LAK on r²SCAN geometries run on amorphous InGaZnO₄, O atom (bonded to 2 In and 1 Ga; to 2 In and 2 Ga without the defect; 3.11 Å from the defect) at an O vacancy holding one H (charge -1; as H on metal; the missing O was bonded to 1 Ga and 3 Zn; nearest metals Zn at 1.6 Å, Zn at 1.8 Å, Ga at 1.9 Å, Zn at 2.0 Å and In at 3.4 Å) (remark: such values missed their lab check; a learned potential made the glass; metals trap two of the electrons, and in HSE06 such forms are almost never as stable as charge +1; the sign means little, as η is near 1) finished: quadrupole coupling C_Q of ¹⁷O = -3.50 MHz
LDA run on rock salt GaN with Li on 8.33% of the cation sites and Hf on 16.7% of the cation sites, stress-free, one quasi-random Ga36Hf8Li4N48 cell (remark: the same calculation in HSE06 missed its lab check) finished: calculated band gap (counting any defect levels) = 1.60 eV
LAK on r²SCAN geometries run on amorphous In-Ga-Zn oxide (In:Ga:Zn = 1:2:1), O atom (bonded to 2 Ga and 2 Zn; 3.69 Å from the defect) at an O vacancy with one H 3.3 Å away (charge -1; as H on metal; the missing O was bonded to 2 Ga and 1 Zn; the metals nearest to the vacant site are In at 1.5 Å, Ga at 1.8 Å, Zn at 2.1 Å, In at 3.2 Å and Ga at 3.3 Å) (remark: such values missed their lab check; a learned potential made the glass; metals trap two of the electrons, and in HSE06 such forms are almost never as stable as charge +1; the sign means little, as η is near 1) finished: quadrupole coupling C_Q of ¹⁷O = 1.96 MHz
r2SCAN run on carborundum (SiC) in F-43m, #216, relaxed [100] tensile loading at a fixed hydrostatic pressure of 4 GPa, with the pressurized crystal as the stress and strain reference finished: transverse strain (perpendicular to the load and to [010], at 15% tensile strain) = -2.4 %, transverse strain (perpendicular to the load and to [010], at 17.5% tensile strain) = -2.5 %, transverse strain (perpendicular to the load and to [010], at 20% tensile strain) = -2.6 %, transverse strain (perpendicular to the load and to [010], at 22.5% tensile strain) = -2.6 %, transverse strain (perpendicular to the load and to [010], at 25% tensile strain) = -2.5 %, transverse strain (perpendicular to the load and to [010], at 27.5% tensile strain) = -2.4 %
rev-vdW-DF2 run on solid La(C11H21Si2)3 (C11H21Si2 has SMILES C[Si](C)(C)c1cc[c-]([Si](C)(C)C)c1), molecular crystal, space group P21/c, 4 formula units per primitive cell, hypothetical packing copied from the Y analogue finished: mean La-C bond length = 2.843 Å, shortest intermolecular C-H contact = 2.69 Å, shortest intermolecular H-H contact = 2.24 Å, shortest intermolecular C-C contact = 3.47 Å
r²SCAN+rVV10 run on chlorinated α-Al₂O₃(0001) (terminal Cl: 5.1 nm⁻², bridging OH: 5.1 nm⁻²), etch step *AlCl + HF(g) → *AlCl-F + H (on 1 O) (HF splitting its H-F bond), in-plane cell area of 1.37 nm² (remark: not checked against measurements) finished: adsorption energy before reaction (negative if bound) = -0.52 eV, reaction energy (from the separated reactants to the product) = -0.47 eV, energy of the same dissociation (from the separated reactants to its lowest product found, which may be bonded otherwise than in the equation) = -0.75 eV
rev-vdW-DF2//r²SCAN+rVV10 run on F-terminated β-Ga₂O₃(010) (11.6 F/nm²), reaction Ga(CF3COO)2* + F* → Ga vacancy + GaF(CF3COO)2(g) at a top Ga atom (originally bonded to 3 F and 2 O), cell area 1.37 nm² (remark: not checked against measurements; the surface is metastable, as it has a lower form) finished: desorption energy of the etch product = 4.76 eV
r2SCAN run on TiSi in Pnma, Os migration by the vacancy mechanism, on Ti's site, paired with a vacancy of Ti, axes b < c < a (remark: not checked against measurements; activation energies built on it missed their lab check) finished: migration barrier (along [010]) = 3.33 eV, upper bound on the migration barrier (in all three dimensions) = 3.80 eV, top of the highest hop in which the guest moves (above the lowest guest-vacancy pair) = 2.91 eV
RPBE run on NiAl(110)-supported Nb_3 cluster (bare support), lowest-energy structure found, unreacted with the surface (remark: the same calculation in r2SCAN+rVV10 missed its lab check) finished: binding energy per atom against isolated adatoms (positive if bound) = 1.04 eV, energy to detach one atom as an isolated adatom = 1.74 eV, energy per atom relative to the bulk metal = 1.43 eV, binding energy per atom against free atoms (positive if bound) = 4.96 eV
LAK on r²SCAN geometries run on amorphous In-Ga-Zn-O (In:Ga:Zn = 10:1:1), H atom (of a hydroxyl; nearest O at 0.996 and 1.51 Å; its O has Zn at 1.93 Å (which has 5 O), In at 2.08 Å (6 O)) at interstitial H (charge +1; as a hydroxyl; nearest metals In at 2.6 Å, In at 2.6 Å, Zn at 2.7 Å, In at 2.8 Å and In at 3.3 Å) (remark: such values missed their lab check, which had only other elements; a learned potential made the glass) finished: quadrupole coupling C_Q of ²H = 0.188 MHz, field-gradient asymmetry η = 0.09
r2SCAN run on an O vacancy with 2 Y in place of 2 Hf beside it near the interface of monoclinic HfO2(001) on amorphous SiO2, 0.7 Å into the monoclinic HfO2 from interface 1 (remark: one site in one model; shallow levels aren't counted) finished: stable charge with the Fermi level at the VBM of monoclinic HfO2 = 0.00 e, stable charge with the Fermi level at the CBM of monoclinic HfO2 = -1 e
rev-vdW-DF2 run on Sn cluster with 3 atoms on a free-standing MoS₂ single layer containing V_S at one in 16 top S sites, lowest-energy structure found, unreacted with the surface (remark: the same calculation in r2SCAN+rVV10 missed its lab check; the program warned about an electronic state; the flat form isn't level) finished: binding energy per atom against free atoms (positive if bound) = 2.90 eV
PBEsol run on amorphous Ru36W54N10, melt-quenched (remark: a learned potential made the glass) finished: shortest distance from N to the nearest N = 2.47 Å, shortest distance from N to the nearest Ru = 1.93 Å, shortest distance from N to the nearest W = 1.95 Å, shortest distance from Ru to the nearest Ru = 2.41 Å, shortest distance from Ru to the nearest W = 2.36 Å, shortest distance from W to the nearest W = 2.50 Å
r2SCAN run on amorphous In-Zn-O with In:Zn = 1:1, Zn atom (bonded to 4 O; 3.65 Å from the defect) at an O vacancy holding one H (charge -1; as H on metal; the missing O was bonded to 1 In and 2 Zn; nearest metals Zn at 1.7 Å, Zn at 1.9 Å, In at 2.1 Å, Zn at 3.3 Å and Zn at 3.5 Å) (remark: not checked against measurements; a learned potential made the glass; it may ionize in a larger cell; metals trap two of the electrons, and in HSE06 such forms are almost never as stable as charge +1; without the cell's charged background, about 0.2 eV higher per unit of positive charge; with the core hole its sign may differ) finished: initial-state Zn 1s binding-energy shift (relative to its element's mean in the defect-free film) = 0.08 eV, initial-state Zn 1s binding-energy shift (relative to the same atom without the defect) = 0.32 eV
LAK with a full core hole on r²SCAN geometries run on amorphous In-Ga-Zn-O (In:Ga:Zn = 3:2:1), O atom (neighbours Ga at 1.81 Å (which has 4 O), In at 2.14 Å (6 O), In at 2.21 Å (5 O); 3.12 Å from the defect) at an O vacancy (charge 0; the missing O was bonded to 1 In, 1 Ga and 2 Zn; nearest metals Ga at 1.7 Å, Zn at 2.0 Å, In at 2.4 Å, Zn at 2.5 Å and Ga at 3.2 Å), 1 eV line broadening, absolute energy scale set by the measured peak of ZnO (remark: such values missed their lab check; a learned potential made the glass) finished: onset of the O K-edge absorption (where the cross-section reaches 0.25 Mb) = 531.78 eV, centroid of the O K-edge absorption (over 528 to 548 eV) = 538.20 eV, peak energy of the O K-edge absorption (1st of 3 peaks) = 533.8 eV, peak energy of the O K-edge absorption (2nd of 3 peaks) = 536.0 eV, peak energy of the O K-edge absorption (3rd of 3 peaks) = 543.5 eV
r²SCAN on rescaled PBEsol geometries run on Co in Fm-3m, free-standing 0.87 nm diameter [110] nanowire, 14 atoms per repeat (remark: a lower magnetic state may have been missed) finished: density of states at the Fermi level = 0.755 states/(eV atom)
r²SCAN+rVV10 run on clean rutile SnO₂(110) surface, etch step SOCl2(g) → Cl (on 1 Sn) + SOCl (on 1 O and 1 Sn) (SOCl2 breaking its S-Cl bond), in-plane cell area of 1.29 nm² (remark: not checked against measurements; no saddle was found; sensitive to the slab's thickness) finished: activation barrier (from the start of the path) = 0.00 eV
r2SCAN run on wurtzite beryllium monoxide, defect pair of boron at the beryllium position and hydrogen in an interstitial position, charge state -4, C1 symmetry (remark: the structure may be metastable in r2SCAN) finished: bond length B-H (at the defect) = 1.155 Å, net spin moment = 0 μB
PBEsol on r²SCAN geometries run on clean Mo(211) surface, recoil ejection of Mo from the surface, θ = 0° kick along the outward normal to Mo, anchored by 12 Mo-Mo bonds, 1.05 Å below the highest atom, 0.97 nm² cell, 0 K (remark: the same calculation in r2SCAN missed its lab check on differences between elements' cohesive energies) finished: frozen-atom removal energy (to take neutral Mo far away with every atom frozen) = 9.97 eV
HSE06+rVV10 on r²SCAN+rVV10 geometries run on one Nb atom on a free-standing 1H-WS₂ sheet with an O impurity on one S site of the upper surface (remark: the same calculation in r2SCAN+rVV10 missed its lab check; a lower state that displaces an atom of the sheet isn't counted) finished: binding energy (at its deepest site, against the free atom, positive if bound) = 2.66 eV, energy relative to an adatom on the pristine sheet (at its deepest site) = -0.56 eV
r²SCAN ΔSCF run on amorphous Ga-Zn oxide (Ga:Zn = 1:2), Zn atom (with a share of the trapped electrons; neighbours O at 1.90, 1.97 and 2.20 Å; nearest metal Zn at 2.37 Å; 2.38 Å from the defect) at interstitial H (charge -1; as a hydroxyl; nearest metals Zn at 2.4 Å, Zn at 2.4 Å, Ga at 2.5 Å, Zn at 2.9 Å and Zn at 3.1 Å) (remark: not checked against measurements; a learned potential made the glass; metals trap two of the electrons, and in HSE06 such forms are almost never as stable as charge +1; includes a lasting rearrangement of the glass; without the cell's charged background, about 0.2 eV higher per unit of positive charge) finished: core-level Zn 2p binding-energy shift (relative to its element's mean in the defect-free film) = -0.12 eV
binary-encounter-Bethe (BEB) theory on G0W0 levels//ωB97X-D3(BJ) run on gaseous SnCl2, name: tin dichloride (remark: not checked against measurements) finished: electron energy at the peak of the ionization cross section = 61 eV
LAK on r²SCAN geometries run on amorphous Ga-Zn-O with Ga:Zn = 1:1, O atom (bonded to 2 Ga and 1 Zn; 3.52 Å from the defect) at interstitial H (charge +1; as a hydroxyl; nearest metals Zn at 2.4 Å, Zn at 2.4 Å, Zn at 2.6 Å, Ga at 2.7 Å and Zn at 2.7 Å) (remark: such values missed their lab check; a learned potential made the glass; includes a lasting rearrangement of the glass) finished: quadrupole coupling C_Q of ¹⁷O = 5.54 MHz
HSE06 on r²SCAN geometries run on amorphous Ga-Zn-O with Ga:Zn = 1:5, O atom (bonded to 4 Zn at 1.96 to 2.03 Å) (the higher in coupling of 2 such), pristine structure from quench run 3 (remark: such values missed their lab check; a learned potential made the glass) finished: quadrupole coupling C_Q of ¹⁷O = 2.77 MHz
RPBE//rev-vdW-DF2 run on CH₃CH(CH₃)OH adsorbed on PF₃-precovered Ir(111) with 2.9 PF₃ per nm², A = 1.03 nm² (remark: the same calculation in rev-vdW-DF2 missed its lab check on clean surfaces) finished: adsorption energy (negative if bound) = 0.09 eV, change in adsorption energy from the clean surface (positive if weaker) = 0.05 eV
optB88-vdW//rev-vdW-DF2 run on surface reaction Hf(NH₃)Cl₄_ads → HfCl₄_ads + NH₃_ads at the Hf/N-terminated (100) surface of HfN (remark: this method puts whole depositions too far uphill) finished: reaction energy (each species adsorbed separately) = 0.10 eV
HSE06 on r²SCAN geometries run on amorphous In-Ga-Zn-O (In:Ga:Zn = 2:1:3), Ga atom (bonded to 4 O at 1.79 to 1.88 Å), pristine structure from quench run 4 (remark: such values missed their lab check; a learned potential made the glass) finished: quadrupole coupling C_Q of ⁷¹Ga = -14.2 MHz
PBEsol on r²SCAN+rVV10 geometries run on unsupported 2-cation-layer (111) slab cleaved from ferroelectric o-HfO₂ (Pca21), c as the polar axis, 4 O removed from each side per 45 Å² cell, 2 F added for every O removed (remark: not checked against measurements; includes the effect of the field from its faces' net charge; it may have no barrier to the lower form; only metastable) finished: excess energy per surface area (mean of both faces, relative to the crystal and free HF and H2O at 0 K) = -0.616 J/m², energy relative to the bulk monoclinic (P21/c) phase and free HF and H2O at 0 K = -372.0 meV per cation, energy change from the bare film (per O replaced by 2 F, taking up HF and giving off H2O, negative if favorable) = -1.332 eV
r²SCAN+rVV10//rev-vdW-DF2 run on N(CH₃)₂* → CH₃NCH₂* + H* on Si-terminated NbSi₂(10-12) with 13.7 Si/nm² preadsorbed, A = 1.53 nm² (remark: not checked against measurements; the surface itself rearranges; the layer rearranges into a higher form than its reference, and a lower one may exist; the layer rearranges into a lower form than its reference; the layer has a lower arrangement that the search missed) finished: reaction energy (each species adsorbed separately) = -0.12 eV
r2SCAN run on titanium disilicide (TiSi₂) in Fddd, #70, cadmium at the silicon position finished: Bader charge of Cd = -0.23 e, magnetic moment of Cd = 0 μB, relaxation volume = 10.8 Å³, shortest Cd-Si distance = 2.64 Å, shortest Cd-Ti distance = 2.67 Å
ωB97X-D3(BJ) run on the product complex of the gas-phase ligand exchange Rh(Me-amd)(CO)2 + Al(CH3)3 → Rh(CH3)(CO)2 + Al(Me-amd)(CH3)2, singlet; Me-amd: N,N'-dimethylacetamidinate finished: entropy at 298 K and 1 bar relative to the separated reactants = -200.1 J/(mol K), Rh-Al distance (additional bond between the two reactants) = 2.46 Å, Rh-Al Mayer bond order (additional bond between the two reactants) = 0.45, total Hirshfeld charge on the first reactant's atoms = 0.25 e
transition-state theory on HSE06-D3(BJ)//r²SCAN+rVV10 with a ωB97M-V cluster correction run on otherwise H-covered diamond(110), reaction SiH3* → SiH2* + H* (decomposition of an adsorbed fragment; the group's H moves to a surface C atom that is bonded to its site) at two bonded surface atoms (C-SiH3 and bare C), 1.07 nm² cell (remark: r2SCAN+rVV10 missed its lab check on barriers; the reference surface relaxed to a lower form) finished: log10 of the rate constant of crossing the barrier in s⁻¹ (700 °C) = 7.5, log10 of the rate constant of crossing the barrier in s⁻¹ (900 °C) = 8.5, log10 of the rate constant of crossing the barrier in s⁻¹ (1100 °C) = 9.1